DFT results

According to r²SCAN, HfZrN (space group Pmn21) has a width of the photon-energy range with indefinite permittivity of 0.00 eV, a C* of 5, a L* of 70, an a* value of 5, a yellowness (b*) of 0.0 and a minimum plasma energy over polarizations of 3.08 eV.
According to r²SCAN, Ru₂Si (space group Pnma) has a width of the photon-energy range with indefinite permittivity of 0.00 eV, a C* of 0.0, a L* of 82, an a* value of 0.00, a yellowness (b*) of 0.0 and a minimum plasma energy over polarizations of 2.94 eV.
At the r2SCAN+rVV10 level, Ag₅Pd₃ (space group R3̄m) shows a width of the photon-energy range with indefinite permittivity of 0.00 eV, a C* of 2, a L* of 81, an a* value of 1, a yellowness (b*) of 2 and a minimum plasma energy over polarizations of 6.51 eV.
According to r²SCAN, PRe₄Zr₉ (space group P6₃/mmc) has a width of the photon-energy range with indefinite permittivity of 0.00 eV, a C* of 1, a L* of 79, an a* value of 0.00, a yellowness (b*) of 0.0 and a minimum plasma energy over polarizations of 1.68 eV.
According to r2SCAN+rVV10, Cu₃Ti₂ (space group P4/nmm) has a width of the photon-energy range with indefinite permittivity of 0.00 eV, a C* of 7, a L* of 78, an a* value of -2, a yellowness (b*) of 6 and a minimum plasma energy over polarizations of 1.66 eV.
According to r2SCAN+rVV10, Te₂Ti₃ (space group I4/mmm) has a width of the photon-energy range with indefinite permittivity of 0.00 eV, a C* of 6, a L* of 72, an a* value of 6, a yellowness (b*) of 1 and a minimum plasma energy over polarizations of 0.93 eV.
At the r2SCAN+rVV10 level, Ag₂CuSbTe₄ (space group I4̄2m) shows a width of the photon-energy range with indefinite permittivity of 0.00 eV, a C* of 6, a L* of 63.9, an a* value of -5, a yellowness (b*) of 0.0 and a minimum plasma energy over polarizations of 1.70 eV.
At the r²SCAN level, GeLaSn (space group Cmcm) shows a width of the photon-energy range with indefinite permittivity of 0.00 eV, a C* of 3, a L* of 75, an a* value of 0.00, a yellowness (b*) of 3.3 and a minimum plasma energy over polarizations of 1.54 eV.